## BaNbO3 [P63/mmc], (10-11) surface, ending in BaO over Nb, from the bulk band edges
r²SCAN results
electron affinity χ: 2.15 eV